First-principles data

LaAuO (space group No. 129) was studied in MACE-MPA-0+D3(BJ) (machine-learned potential), where its G_Hill equals 37.90 GPa, its Young's modulus E in the Hill approximation equals 101.2 GPa, its elastic stiffness constant C11 equals 154.4 GPa, its elastic stiffness constant C12 equals 63.86 GPa, its elastic stiffness constant C13 equals 81.94 GPa and its elastic stiffness constant C33 equals 157.3 GPa.

Within HSE06, Ir7SbSi10 (space group No. 6) (middle pair) (remark: doubtful: it includes the strain energy of another functional's geometry) is found to have an E_int of the pair (< 0 for attraction) of -0.717 eV.

Arsenic on the sulfur site (site 3 of 4) in Pb5Sn3S4Se4 (space group No. 25) (12.5% As) was studied in r2SCAN+rVV10, where its calculated HOMO-LUMO energy gap ΔEHL equals 0.000 eV.

Within r2SCAN, a neutral selenium antisite on the tellurium site in Sc4TeSe3 (space group No. 47) (32-atom cell) is found to have a mean outward relaxation of the nearest neighbours around the defect of -0.158 Å and a displacement d_max of the most displaced host atom of 0.162 Å.

The (10-10) facet of ScNb2B6 (space group No. 191) (18.6 Å film) was studied in r2SCAN+D3(BJ), where its DOS near EF (about ±0.2 eV) equals 0.202 states/eV per atom.

A (100) slab of Fe2Pt2Ni5 (about 12 Å thick (on the ordered crystal's own axes), with Pd for the outermost Ni) was studied in r2SCAN, where its magnetic moment equals 1.06 Bohr magnetons per atom.

Zirconium on the plutonium site in cubic Laves phase PuIr2 (1 in 8) was studied in LDA (remark: doubtful: it includes the strain energy of another functional's geometry), where its substitution energy equals -0.03 eV.

Within r2SCAN+rVV10, Al substituting for Fe (site 2 of 3) in Fe5Pt4Ni7 (space group Pmmm) (20% Al) is found to have a DOS near EF (about ±0.4 eV) of 0.574 states/eV per atom, a spin polarization around the Fermi energy of -57.98 %, a total magnetization of the cell of 19.3 μB and a largest local magnetic moment (spin contribution) of 3.376 μB.